unmodified gold (111), ordered monolayer of the phosphonic acid C12H11O3P (R-PO(OH)2 → RPO3H* + ½ H2, R = biphenyl-4-yl)
functional: rev-vdW-DF2
remark: not checked against measurements; without the herringbone reconstruction; a small difference, which magnifies errors
ΔE$_{rxn}$ per additional molecule for a coverage change from 3.43 to 3.92 nm⁻² (exothermic if negative): -1.4 eV
ΔE$_{rxn}$ per additional molecule for a coverage change from 3.92 to 4.58 nm⁻² (exothermic if negative): -1.7 eV

pristine AlN(10$\bar{1}$0), ordered monolayer of the carboxylic acid C12H24O3 (R-COOH → RCOO* + H*, R = 11-hydroxyundecyl, H* on a surface anion)
functional: optB88-vdW on rev-vdW-DF2 geometries
remark: not checked against measurements; a small difference, which magnifies errors
ΔE$_{rxn}$ per additional molecule for a coverage change from 2.59 to 3.24 nm⁻² (exothermic if negative): -6.1 eV
ΔE$_{rxn}$ per additional molecule for a coverage change from 3.24 to 4.32 nm⁻² (exothermic if negative): -4.2 eV

bare Cu(110), ordered monolayer of the thiol C6H6S (R-SH → RS* + ½ H2, R = phenyl)
functional: BEEF-vdW on rev-vdW-DF2 geometries
remark: not checked against measurements; without the metal adatoms that real thiolates bind; a thicker slab binds a little more weakly; a small difference, which magnifies errors; at one density or more, a ring has leant over, and binds through its carbons
ΔE$_{rxn}$ per additional molecule for a coverage change from 3.19 to 3.72 nm⁻² (exothermic if negative): -1.2 eV

uncoated θ-TaN(0001) whose outermost layer is Ta, ordered monolayer of the amine C6H7N (R-NH2 → RNH2*, R = phenyl)
functional: r2SCAN+rVV10 on rev-vdW-DF2 geometries
remark: not checked against measurements; the uncoated surface has a lower, rebuilt form; a small difference, which magnifies errors; at one density or more, a ring has leant over, and binds through its carbons
ΔE$_{rxn}$ per additional molecule for a coverage change from 3.36 to 3.84 nm⁻² (exothermic if negative): 2.4 eV
ΔE$_{rxn}$ per additional molecule for a coverage change from 3.84 to 4.48 nm⁻² (exothermic if negative): -2.0 eV

bare tetragonal SrTiO3(001), TiO2-ended, ordered monolayer of the alcohol C18H38O (R-OH → RO* + H*, R = octadecyl, H* on a surface anion)
functional: BEEF-vdW on rev-vdW-DF2 geometries
remark: not checked against measurements; a small difference, which magnifies errors; at one density or more, protons moved, so the layer isn't quite the equation's product
ΔE$_{rxn}$ per additional molecule for a coverage change from 3.30 to 4.95 nm⁻² (exothermic if negative): -1.8 eV

unmodified iridium (111), ordered monolayer of the thiol C12H23F3S (R-SH → RS* + ½ H2, R = 12,12,12-trifluorododecyl)
functional: optB88-vdW on rev-vdW-DF2 geometries
remark: not checked against measurements; a thicker slab probably binds a little more strongly; a small difference, which magnifies errors
ΔE$_{rxn}$ per additional molecule for a coverage change from 3.14 to 3.93 nm⁻² (exothermic if negative): -3.3 eV
ΔE$_{rxn}$ per additional molecule for a coverage change from 3.93 to 4.49 nm⁻² (exothermic if negative): -2.3 eV

unmodified tantalum (110), ordered monolayer of the thiol C6HF5S (R-SH → RS* + ½ H2, R = pentafluorophenyl)
functional: rev-vdW-DF2
remark: not checked against measurements; a small difference, which magnifies errors; at one density or more, a packing with broken molecules is lower, so the layer may not last; at one density or more, a ring has leant over, and binds through its carbons
ΔE$_{rxn}$ per additional molecule for a coverage change from 3.26 to 3.72 nm⁻² (exothermic if negative): 0.0 eV

bare Ru(10-10), ordered monolayer of the amine C6H7N (R-NH2 → RNH2*, R = phenyl)
functional: BEEF-vdW on rev-vdW-DF2 geometries
remark: not checked against measurements; a small difference, which magnifies errors; at one density or more, a ring has leant over, and binds through its carbons
ΔE$_{rxn}$ per additional molecule for a coverage change from 3.49 to 4.36 nm⁻² (exothermic if negative): -1.0 eV

clean rutile TiO$_2$(110) slab, ordered monolayer of the carboxylic acid C5H10O2 (R-COOH → RCOO* + H*, R = butyl, H* on a surface anion)
functional: r2SCAN+rVV10 on rev-vdW-DF2 geometries
remark: not checked against measurements; sensitive to the slab's thickness; a small difference, which magnifies errors; at one density or more, protons moved, so the layer isn't quite the equation's product
ΔE$_{rxn}$ per additional molecule for a coverage change from 2.61 to 3.49 nm⁻² (exothermic if negative): -1.4 eV

unmodified molybdenum (110), ordered monolayer of the thiol C6HF5S (R-SH → RS* + ½ H2, R = pentafluorophenyl)
functional: r2SCAN+rVV10 on rev-vdW-DF2 geometries
remark: not checked against measurements; a small difference, which magnifies errors
ΔE$_{rxn}$ per additional molecule for a coverage change from 3.58 to 4.09 nm⁻² (exothermic if negative): -3.0 eV

bare TiN(100), ordered monolayer of the carboxylic acid C12H22O2 (R-COOH → RCOO* + ½ H2, R = undec-10-enyl)
functional: optB88-vdW on rev-vdW-DF2 geometries
remark: not checked against measurements; a small difference, which magnifies errors
ΔE$_{rxn}$ per additional molecule for a coverage change from 3.20 to 3.74 nm⁻² (exothermic if negative): -4.6 eV
ΔE$_{rxn}$ per additional molecule for a coverage change from 3.74 to 4.48 nm⁻² (exothermic if negative): -3.8 eV

pristine RuO$_2$(110), ordered monolayer of the sulfonic acid C4H10O3S (R-SO3H → RSO3* + H*, R = butyl, H* on a surface anion)
functional: r2SCAN+rVV10 on rev-vdW-DF2 geometries
remark: not checked against measurements; r2SCAN+rVV10's magnetism here may be an artefact; a small difference, which magnifies errors; at one density or more, not every molecule is bonded to the surface; at one density or more, without spin, though the layer may be magnetic
ΔE$_{rxn}$ per additional molecule for a coverage change from 3.40 to 5.10 nm⁻² (exothermic if negative): -0.8 eV